Within r2SCAN, Mg₂AuZn in Cmcm is found to have an Au 5d contribution to N(EF) in states per eV per Au atom of 0.036 and a Zn 3d contribution to N(EF) in states per eV per Zn atom of 0.006.